compound	system	method	remark	thermochemical threshold at 0 K [eV]
the gas-phase dissociative electron attachment e⁻ + Zr(CF3)(OMe)3 → Zr(CF3)(OMe)2 + OCH3⁻	-	PBE0-D3(BJ)//ωB97X-D3(BJ)	not checked against measurements	3.41
gas-phase dissociative ionization e⁻ + BMeI → BI⁺ + CH3 + 2 e⁻	-	CCSD(T)//ωB97X-D3(BJ)	not checked against measurements	12.09
gas-phase ion-pair formation e⁻ + PhOMe → Ph⁻ + OCH3⁺ (rearranged) + e⁻	parent molecule: anisole	CCSD(T)//ωB97X-D3(BJ)	not checked against measurements	10.36
the gas-phase dissociative electron attachment e⁻ + SiI(NMe2)3 → Si(NMe2)3 + I⁻	-	ωB97M-V//ωB97X-D3(BJ)	not checked against measurements	0.69
the gas-phase dissociative ionization e⁻ + Mg(SMe)2 → Mg(SMe)⁺ + SMe + 2 e⁻	-	CCSD(T)//ωB97X-D3(BJ)	not checked against measurements	10.28
electron-impact cracking of RhCl(CO)2 gas to Rh(CO)2⁺ + Cl + 2e⁻	-	CCSD(T)//ωB97X-D3(BJ)	not checked against measurements; a ground state's spin is unsure	11.52
gas-phase dissociative ionization e⁻ + Ge(OH)(OtBu) → Ge(OtBu)⁺ + OH + 2 e⁻	-	PBE0-D3(BJ)//ωB97X-D3(BJ)	not checked against measurements	10.58
gas-phase ion-pair formation e⁻ + Ge(dmamp)2 → Ge(dmamp)⁺ + dmamp⁻ + e⁻	dmamp: 1-dimethylamino-2-methyl-2-propoxo	ωB97M-V//ωB97X-D3(BJ)	not checked against measurements	7.37